* AgScS2 (P-3m1): r2SCAN + spin-orbit coupling (remark: The undoped crystal's own electrons and holes change the coefficient by 10 μV/K or more up to 10¹⁸ per cm³ at 900 K, and the second set's often at heavier doping and lower temperature too. Those values hang on the gap, and on giving electrons and holes the same relaxation time. r2SCAN usually makes a gap too narrow. HSE06 gives these bands a gap of 1.91 eV) intrinsic carrier concentration ni at T = 600 K 5.8e+14 per cm³, intrinsic carrier concentration ni at T = 900 K 8.4e+16 per cm³
* BaSrZnAs2 (Cmc2_1): HSE06 + spin-orbit coupling intrinsic carrier concentration ni at T = 600 K 7.5e+14 per cm³, intrinsic carrier concentration ni at T = 900 K 5.7e+16 per cm³